Simulation summary

| crystal | case | method | remark | result |
|---|---|---|---|---|
| nitrogen vacancy with added oxygen near the interface between Si3N4 and (001) silicon | 2.1 Å into the amorphous Si3N4 from interface 1 | HISS | one site in one model; shallow levels aren't counted; includes a wider rearrangement of the stack; the defect moves or rebonds away from this site | charge state of lowest formation energy with E_F at the silicon valence band edge 1 e; thermodynamically stable charge state for E_F at the Si CBM -1 e |
| amorphous In-Ga-Zn oxide (In:Ga:Zn = 4:1:1) | In atom (with a share of the trapped electrons; neighbours O at 2.15, 2.20, 2.25 and 2.29 Å; nearest metal In at 2.90 Å; 2.04 Å from the defect) at an O vacancy holding one H (charge -1; as H on metal; the missing O was bonded to 4 In; nearest metals In at 1.6 Å, In at 2.0 Å, In at 2.3 Å, In at 2.7 Å and In at 3.8 Å) | HSE06 ΔSCF on r²SCAN geometries | not checked against measurements; a learned potential made the glass; it may ionize in a larger cell; metals trap two of the electrons, and in HSE06 such forms are almost never as stable as charge +1; without the cell's charged background, about 0.2 eV higher per unit of positive charge | ΔE_B(In 3d) with respect to the pristine-film In average -0.25 eV |